crystal  case  theory  remark  work function change upon coating [eV]
clean Ag(111)  ordered monolayer of the carboxylic acid C19H38O2 (R-COOH → RCOO* + ½ H2, R = octadecyl), surface density 3.97 molecules per nm², 2 in each cell  rev-vdW-DF2  this kind of calculation missed its lab check; such changes were mostly too negative  -0.19
clean Ru(0001)  ordered monolayer of the phosphonic acid C11H26NO3P (R-PO(OH)2 → RPO3H* + ½ H2, R = 11-aminoundecyl), surface density 3.97 molecules per nm², 1 in each cell  r²SCAN+rVV10 on rev-vdW-DF2 geometries  this kind of calculation missed its lab check; such changes were mostly too negative  -3.48